Simulation summary

Au2ZnSiSeTe3 (P1); PET-MAD-S 1.6 (machine-learned potential); lowest optical phonon at the zone centre (negative if imaginary): 28.86 cm⁻¹
Cr3Co (Pm-3n); MEAM (force field); lowest optical phonon at the zone centre (negative if imaginary): 158.5 cm⁻¹
C₄H₃N₃ (Pc, monoclinic), at 1.5 GPa; rVV10; lowest optical phonon at the zone centre (negative if imaginary): 74.05 cm⁻¹
Cd₇Se₃Te₄ (R3m, rhombohedral); MACE-MPA-0 (machine-learned potential); lowest optical phonon at the zone centre (negative if imaginary): 16.15 cm⁻¹
PdPt₄Ni₃ (I4/mmm, tetragonal); DFT-PBEsol; lowest optical phonon at the zone centre (negative if imaginary): 82.91 cm⁻¹
CsH3Zn2S2O10 (C2/m); SevenNet-0 (machine-learned potential); lowest optical phonon at the zone centre (negative if imaginary): -31.48 cm⁻¹
Au₃Cd₄ (I4/mmm, tetragonal); DFT-PBEsol; lowest optical phonon at the zone centre (negative if imaginary): 42.14 cm⁻¹
Mg₂GeSiO₆ (Cc, monoclinic); rigid-ion Morse (force field); lowest optical phonon at the zone centre (negative if imaginary): 108.3 cm⁻¹
SrLi₂Cu (Cmcm, orthorhombic); DFT-PBEsol; lowest optical phonon at the zone centre (negative if imaginary): 53.26 cm⁻¹
HfMo₅ (Cmmm, orthorhombic); DFT-HSE06; lowest optical phonon at the zone centre (negative if imaginary): 154.7 cm⁻¹
C₂H₆Hg₂O₆S₂ (C2/c, monoclinic), at 3 GPa; r2SCAN+D3(BJ); lowest optical phonon at the zone centre (negative if imaginary): 29.53 cm⁻¹
Hg₆TeS₅ (P31m, trigonal); PET-OMat-S+D3(BJ) (machine-learned potential); lowest optical phonon at the zone centre (negative if imaginary): 16.12 cm⁻¹